DFT results

At the r2SCAN+rVV10 level, pyridine adsorbed on bare NiSi(010), in the setting Pnma, whose b is the shortest axis (molecularly adsorbed at 0.89 per nm²) (remark: the thin slab distorts; the surface is metastable, as it has a lower form) shows a net QTAIM charge of the adsorbate of -1.45 e and a work function shift upon adsorption of -0.85 eV. At the transition-state theory on optB88-vdW//r2SCAN+rVV10 (no better than guessing on published processes) level, the initial uptake of (cyclopentadienyl)trimethoxohafnium after the inhibitor acetic acid (100 Pa; a full layer wherever it stays) on W(110) (clean) vs. a-SiO2 (4.1 OH nm⁻²) (p_precursor = 10 Pa) (remark: r2SCAN+rVV10 missed its lab check on sticking probabilities; first steps on ideal surfaces, not a film's selectivity; one patch of a glass that a learned potential made; the slab has a lower form; this approach missed its lab check on selectivity; uptake on SiO2 may be too low; uptake on W(110) is rough) shows a log10 of the uptake rate ratio of W(110) to SiO2 at 150 °C of -31.6. At the HSE06 on r2SCAN+rVV10 geometries level, beryllium-doped Hf0.5Zr0.5O2 in the polar Pca2_1 phase, Be on 6.25% of cation sites with compensating V_O on 3.12% of O sites (0 GPa, Hf15Zr15Be2O62 quasirandom supercell, single configuration) (remark: not checked against measurements) shows a calculated VBM–CBM gap (counting any defect levels) of 5.57 eV. At the r2SCAN+rVV10 level, a 4-atom Ag cluster on bare Ge(100), with buckled dimers (p(2×2)) (lowest heaped or upright form) (remark: may include a change of the surface itself; an atom lies within the surface) shows a minimum Ag–Ag distance within the cluster of 2.68 Å, a shortest bond length to surface Ge of 2.57 Å, a net Bader charge of the cluster of 0.31 e, a net Hirshfeld spin moment of the cluster of 0.0 Bohr magnetons and an E_adh (vs. isolated cluster at its as-adsorbed geometry, positive if bound) of 5.97 eV.